Simulation summary

O3Te (R-3c, #167), +3% uniaxial strain along [0001] | r2SCAN (remark: without LO-TO splitting) | highest phonon wavenumber at q = 0 (without LO–TO splitting) 838 cm^-1
Al2NbRu (P4/mmm, #123) | r2SCAN | resistivity ρ at 300 K 17.0 μΩ-cm
MoRuZr2 (Fm-3m, #225) | PET-OMAD-S (machine-learned potential) | volume 17.3 Å³/atom
Ge2PbSi (C2/m, #12), +1% uniaxial strain along [010] | PET-OMat-S (machine-learned potential) | volume 27.2 Å³/atom
F6LiRu (P312, #149) | HSE06 | cell parameter a 4.953 angstrom | lattice parameter c 4.656 angstrom | crystal density 3.727 g/cm3 | average nearest-neighbor distance ⟨dNN⟩ 1.885 angstrom
Cd3HgS2Te2 (P3m1) | N12 | G_Hill 15.03 GPa | modulus of elasticity (Hill average) 40.58 GPa | elastic modulus C11 65.81 GPa | elastic modulus C12 36.67 GPa | elastic modulus C13 30.73 GPa | elastic modulus C33 78.77 GPa
HgMg2S2Se (R3m, #160) | PET-OMAD-S (machine-learned potential) | ΔHf -0.98 eV atom⁻¹
BeHgMnSe3 (Imm2, #44) | r2SCAN (remark: not the ground state) | volume 23.7 Å³/atom
AgKO4Zn3 (Cm, #8), +1.6% biaxial strain in the (010) plane | DD-r2SCANH | calculated electronic band gap 2.37 eV
Heusler Rh2CuSn (Fm-3m) | HSE06 | minimum optical phonon frequency ω_min at the Γ point (imaginary modes negative) 180.4 cm^-1
RhSc2Zn (P4/mmm, #123) | HSE06 | bulk modulus 105 GPa
Sr2ZnCdO2Se2 (Cm), on the lattice of Sr2ZnCdO2Te2 | DD-r2SCANH | calculated lowest direct bandgap 3.168 eV
S4Se4TaV3 (P3m1, #156) | PBEsol (remark: doubtful: it includes the strain energy of another functional's geometry) | ΔHf -0.85 eV atom⁻¹
MgRuGe2O6 (C2/m) | r2SCAN | minimum optical phonon frequency ω_min at the Γ point (imaginary modes negative) -157.4 cm^-1
F3Ni (Pm-3m, #221), on the lattice of TiF3 | MS1 (remark: doubtful) | D(E) averaged from about 0.2 eV below to about 0.2 eV above EF 0.180 states/eV per atom | largest local magnetic moment (spin contribution) 1.214 μ_B
CaO6Ta2 (P4/mmm, #123) | PBEsol | bulk modulus 212 GPa
ordered Ga0.4Al0.6Sb (C2, #5) | PBEsol | calculated lowest direct bandgap 0.863 eV
AgPtSc2 (P4/mmm, #123) | r2SCAN | volume 18.7 Å³/atom
CuInSn (P21/m, #11) | LDA (remark: doubtful: it includes the strain energy of another functional's geometry) | ΔHf 0.04 eV atom⁻¹
BaGa2MgZn2 (P-3m1, #164) | r2SCAN+SOC | D(E) averaged from about 0.2 eV below to about 0.2 eV above EF 0.420 states/eV per atom
Ba2Cd3Ge (R-3m, #166) | AM05 | D(E) averaged from about 0.2 eV below to about 0.2 eV above EF 0.665 states/eV per atom
CdMg2O6Zn3 (P3m1, #156), -1.6% biaxial strain in the (10-10) plane | MACE-MPA-0 (machine-learned potential) | elastic strain energy 4.744 meV/atom | average in-plane stress (σxx + σyy)/2 (tensile > 0) -4.609 GPa
As2Ba (C2/c, #15) | PBEsol (remark: doubtful) | minimum optical phonon frequency ω_min at the Γ point (imaginary modes negative) 26.14 cm^-1
Ca2F2Se (I4/mmm, #139) | GLLB-SC | calculated lowest direct bandgap 5.538 eV